Computed values

Cu2Ga2SeTe3 [Amm2]; PET-MAD-S 1.6 (machine-learned potential); formation energy per atom: -0.3 eV per atom